Calculated properties

| Compound | Space group | Functional | Remark | Formation energy referenced to the I-42d phases of AgInSe2 and AgInS2 [meV/atom] |
|---|---|---|---|---|
| AgInSeS | No. 24 | LDA | doubtful: it includes the strain energy of another functional's geometry | 2.834 |